Calculated properties

crystal, space group, system, functional, remark, result, experiment
Ni2TeS2, P3, -, r²SCAN+rVV10, -, cell volume per atom 17.8 Å3/atom, -
Ta₂SiO₇, C2/c, -, r²SCAN+rVV10, -, cell volume per atom 11.9 Å3/atom, -
(0 0 1)-oriented Fe₃Mn₅C₄ surface, Amm2, -, DFT-r2SCAN, -, surface energy σ 2.01 J m-2, -
PrNi3, R-3m, -, DFT-r2SCAN, 4f moments left out; the magnetic order is undecided, magnetic moment per atom 0.13 μB/atom, saturation moment per atom 0.393 μB (probably not fully saturated)
CrInO₃, Pnma, -, DFT-HSE06, -, calculated energy band gap 3.06 eV, -
Ti7MnAl24, Pm-3m, -, DFT-r2SCAN, -, E_f -0.38 eV per atom, -
FeCs₃I₅F, Pc, -, r²SCAN+U, -, magnetic moment per atom 0.00 μB/atom, -
Cu4OI2, P-42m, -, r²SCAN+rVV10, -, E_f -0.21 eV per atom, -
GeRu2O7, P21/c, -, r²SCAN+rVV10, -, mass density 6.38 g/cm3; decomposition energy (negative if stable) 9 meV per atom; cohesive energy per atom 5.05 eV per atom, -
HfSi₂N₄, Cmce, -, DFT-r2SCAN, -, mass density 6.45 g/cm3; decomposition energy (negative if stable) 222 meV per atom; cohesive energy per atom 6.24 eV per atom, -
ZrHf₂FeN₅, Cm, -, DFT-r2SCAN, -, E_f -1.44 eV per atom, -
InCu₂BiTe₄, P1, -, r²SCAN+rVV10, -, cell volume per atom 29.5 Å3/atom, -
Li6BeI8, Fm-3m, -, DFT-r2SCAN, -, compression modulus 19 GPa, -
SnCr₂BaS₅, I4/mmm, -, DFT-r2SCAN, -, mass density 3.57 g/cm3; decomposition energy (negative if stable) 236 meV per atom; cohesive energy per atom 4.03 eV per atom; electronic density of states at the Fermi level N(EF) 0.12 per eV per atom, -
LaNb2O6, Pnma, (301) surface, DFT-r2SCAN, -, work function φ 3.12 eV, -
Cd₂NiO₄H₂, R-3m, -, DFT-r2SCAN, -, compression modulus 83 GPa, -